Simulation summary

With r2SCAN, we obtain for an H on metal at an O vacancy holding one H (charge -1; with two electrons trapped on metals) in amorphous In-Ga oxide (In:Ga = 1:2) (remark: such values missed their lab check, which had only other elements; a learned potential made the glass; some sites may ionize in a larger cell; some sites aren't minima in HSE06; some sites include a lasting rearrangement of the glass; most sites are probably less stable than at charge +1) a mean abs(C_Q) for ²H over 25 sites of 0.074 MHz, a min. absolute ²H QCC (C_Q, 25 sites) of 0.040 MHz, a max abs(C_Q) for ²H over 25 sites of 0.094 MHz, a 1σ scatter of absolute ²H C_Q values over 25 sites of 0.016 MHz, a ²H NQCC magnitude abs(C_Q), averaged over the 9 sites where it is bonded to 1 Ga of 0.080 MHz and a ²H NQCC magnitude abs(C_Q), averaged over the 6 sites where it is bonded to 2 Ga of 0.079 MHz.
With r2SCAN+rVV10, we obtain for trisilylamine adsorbed on bare hexagonal La2O3(0001) (molecularly adsorbed at 0.83 per nm²) a surface deformation energy of 1.38 eV, a molecular deformation energy on adsorption of 5.08 eV, an adsorbate-surface interaction energy relative to the deformed fragments of -7.85 eV and a ΔEc,nl on adsorption (nonlocal dispersion term) of -0.59 eV.
With HSE06 at r2SCAN's lattice, we obtain for the complex formed by phosphorus incorporated on the nitrogen sublattice and phosphorus incorporated on the nitrogen sublattice in wurtzite GaN (charge +2, Cs symmetry, local vibrational mode: the highest of 4, mainly a stretch of Ga-P, in a phonon gap) (remark: its lab check passed, but had no case like this) a harmonic wavenumber ν̃ of 484 cm^-1.
With harmonic transition-state theory on optB88-vdW//rev-vdW-DF2, we obtain for the dissociation of adsorbed SiHCl3 into adsorbed SiCl3 and H on the F-covered, Si-terminated NbSi2(10-12) surface (16.3 F nm⁻²) (1.53 nm² of surface per periodic cell) (remark: the same calculation in rev-vdW-DF2 missed its lab check on clean surfaces' barriers; the surface itself rearranges; the layer has a lower arrangement that the search missed; the barrier may be too high, as the path starts above the reactants' lowest state; the layer rearranges into a higher form than its reference, and a lower one may exist; may include a further rebuilding of the surface; may be too fast, as any rise to the separated fragments isn't counted) a 200 °C forward rate constant, log10(k/s⁻¹) of -25.6, a 300 °C forward rate constant, log10(k/s⁻¹) of -19.1 and a 400 °C forward rate constant, log10(k/s⁻¹) of -14.5.
Calculations on a carbon dangling bond with three silicon back bonds near the interface between SiO2 and the polar surfaces of 4H-SiC (0.8 Å into the 4H-SiC from interface 2, the C face, (000-1), of 4H-SiC against SiO2, total charge 0, reaction: C• + HCl → C-Cl + H) with r2SCAN (remark: one path at one site in one model; not checked against measurements) yield an energy of the separated products relative to the separated reactants of 2.89 eV.
With TASK on r2SCAN+rVV10 geometries, we obtain for the Mo(110)/wz-Al0.67Sc0.33N(0001)/Mo(110) heterostructure under short-circuit conditions (8 cation planes thick, ordered alloy with zigzag chains of the rarer cation, bcc Mo strained to fit the film, abrupt single-domain model, with 1/3 N added for each outermost cation at its top interface) (remark: not checked against measurements; an electrode reconstructed) a difference in average electron barrier height of the two interfaces (polarization up minus down) of 0.00 eV.
With transition-state theory on RPBE//r2SCAN+rVV10, we obtain for the reaction O-Si(OEt)3* + H2O2 → O-Si(OEt)2(OOH)* + EtOH (co-reactant's ligand exchange; following O-H* + Si(OEt)4 → O-Si(OEt)3* + EtOH; the grafted Si is bonded to one O of the surface) on α-cristobalite SiO2(101) with 4.9 single silanols per nm² (1.63 nm² cell) (remark: r2SCAN+rVV10 missed its lab check on barriers; a lower path may exist; this method's largest rise lies between other states) a decadic logarithm of the rate of passage over the barrier (s⁻¹ per empty site) starting from gas at 1 Torr and 100 °C of -14.6, a decadic logarithm of the rate of passage over the barrier (s⁻¹ per empty site) starting from gas at 1 Torr and 200 °C of -11.3, a decadic logarithm of the rate of passage over the barrier (s⁻¹ per empty site) starting from gas at 1 Torr and 300 °C of -9.1 and a decadic logarithm of the rate of passage over the barrier (s⁻¹ per empty site) starting from gas at 1 Torr and 400 °C of -7.6.
Calculations on a free-standing Hf0.5Zr0.5O2 slab (parent phase: tetragonal P42/nmc, orientation: (101), cation layers: 6) (indexed on a 3.6 × 3.6 × 5.2 Å cell, Hf and Zr in alternate planes, with 2 H2O taken up on each face, doped with 1 Sr for Hf and 1 O vacancy per 45 Å² cell, dopants in the outermost cation layer at the face with the higher vacuum level before doping) with PBEsol on r2SCAN+rVV10 geometries (remark: not checked against measurements) yield a ΔE_sol (host + rock-salt SrO → doped host + monoclinic HfO2) of -1.304 eV per Sr.
Calculations on the product complex of the gas-phase ligand exchange Sb(N(CH3)2)3 + AlCl3 → Sb(N(CH3)2)2Cl + Al(N(CH3)2)Cl2 (in the singlet electronic state) with PBE0-D3(BJ)//ωB97X-D3(BJ) (remark: not checked against measurements) yield a relative enthalpy at 298 K (vs. separated reactants) of -205.4 kJ mol⁻¹.
Calculations on sulfur incorporated on the germanium sublattice in zinc-blende GeSi (ordered model, charge q = 0, n_def = 1×10²⁰ cm⁻³) with r2SCAN + T-matrix and Boltzmann transport (remark: this method missed its lab check; rough, as its electronic state depends on the k-points; the real, disordered material conducts heat much less well; rough, as a distortion around the defect is nearly unstable; sensitive to a small gap between the defect's levels) yield a κph at T = 200 K of 28.6 W/m-K, a κph at T = 400 K of 20.0 W/m-K and a κph at T = 600 K of 16.1 W/m-K.
With LAK on r2SCAN geometries, we obtain for an O atom (bonded to 1 In and 2 Ga; 3.84 Å from the defect) (the lower in coupling of 2 such) at an O vacancy with one H 2.4 Å away (charge -1; as H on metal; the missing O was bonded to 1 In and 2 Ga; the metals nearest to the vacant site are Ga at 1.3 Å, In at 1.9 Å, Ga at 2.2 Å, Ga at 3.6 Å and In at 3.6 Å) in amorphous In-Ga oxide (In:Ga = 1:1) (remark: such values missed their lab check; a learned potential made the glass; metals trap two of the electrons, and in HSE06 such forms are almost never as stable as charge +1) a ¹⁷O quadrupole coupling C_Q (eQV_zz/h) of 4.50 MHz.
With rev-vdW-DF2, we obtain for OH adsorbed on Rh(211) precovered with 5.6 Cl per nm² (1.07 nm² cell) a d(O_ads–Rh_surf), shortest of 2.02 Å and an O–H bond distance in the adsorbate of 0.98 Å.